First-principles data

Calculations on In2Al5 (space group C2/m, #12) with PBEsol yield a density of states within about 0.2 eV of the Fermi level of 0.403 states/eV per atom.
With LDA, we obtain for PbWSe4 (space group P2/m) a density of states within about 0.2 eV of the Fermi level of 0.365 states/eV per atom.
Calculations on ZrPt2CoSi4 (space group Pm) with PBEsol yield a density of states within about 0.2 eV of the Fermi level of 0.355 states/eV per atom.
With revPBE, we obtain for Fe2PtNi (space group Pmmm, #47) a density of states within about 0.2 eV of the Fermi level of 0.598 states/eV per atom, a mean Fermi velocity of 4.298 10⁵ m/s, a spin polarisation near the Fermi level of -42.48 % and a largest spin moment on one atom of 2.731 μB.